{"formula": "barium zirconium niobium oxide Ba2ZrNbO6", "sg": "R3", "xc": "r2SCAN meta-GGA", "high-frequency dielectric constant ε_∞ (r2SCAN)": 5.25}
{"formula": "tin arsenide Sn5As6", "sg": "R-3m", "xc": "r2SCAN meta-GGA", "formation energy per atom [eV per atom]": -0.02}